{"compound": "BaAgAsSe3", "space_group": "P21/m", "method": "HSE06", "remark": "doubtful: it includes the strain energy of another functional's geometry", "formation energy per atom [eV per atom]": -0.81}
{"compound": "V-Os compound V₂Os₃", "space_group": "I4/mmm", "method": "PET-OMat-S (machine-learned potential)", "formation energy per atom [eV per atom]": -0.10}